Computed values

formula  space group  case  method  remark  result
Ba2MgSi2O7  C2/c  Ba vacancy  r2SCAN with HSE06 band edges  further charges may be stable  number of unpaired spins in charge state 0 0.00; number of unpaired spins in charge state -1 1; number of unpaired spins in charge state -2 0.00
pyrite-type MgSe₂  -  point defect O_{Se}, under the most favorable growth conditions for the defect  r2SCAN with HSE06 band edges  -  defect formation energy at mid-gap 2.24 eV
orthorhombic KBePO₄  Pna2₁  point defect C_{O}, 4a (0.01, 0.59, 0.01)  hybrid DFT (HSE06)  -  (−1/−2) double acceptor level above the valence band 6.05 eV; (−1/−2) double acceptor level below the conduction band 1.16 eV
mullite-type Al₈O₅(BO₄)(BO₃)₃(101) surface  -  terminated by 2 O over O, a half layer of Al₂O₂B₄, Al and 2 O  DFT (r2SCAN)  -  shift of the outer O atoms toward the vacuum, relative to the slab midplane -0.03 Å